First-principles data

crystal, symmetry, case, method, remark, result
fergusonite LuNbO4, C2/c, interstitial Nb, HSE06 hybrid DFT, -, trap level Et − Ev (+2/+1) 2.98 eV; trap depth Ec − Et (+2/+1) 2.24 eV; trap level Et − Ev (+1/0) 3.91 eV; trap depth Ec − Et (+1/0) 1.31 eV; trap level Et − Ev (0/−1) 4.26 eV; trap depth Ec − Et (0/−1) 0.97 eV
Sr2Zr7O16, R-3, interstitial H, r2SCAN with HSE06 band edges, further charges may be stable, trap level Et − Ev (+1/−1) 3.61 eV; trap depth Ec − Et (+1/−1) 2.06 eV